## Y3In2Al3N8 in Cm
DFT-PBEsol results
m_h* (harmonic average over directions): 0.729 mₑ

## ordered Hf0.5Zr0.5Se2 in C2/m, [010], [001] shear strain component = +6.75%
vdW-DF-cx results
remark: without LO-TO splitting
highest phonon wavenumber at q = 0 (without LO–TO splitting): 240 cm-1

## Bi2MnO2F5 in P-1
DFT-r2SCAN results
net magnetic moment μ: 0.40 μ_B/atom

## MgZnO2 in P3m1, P3m1 order with 17% unlike pairs
DFT-PBEsol results
calculated bandgap energy: 1.41 eV
measured: Mg0.5Zn0.5O (alloy): band gap 4.5 eV (film)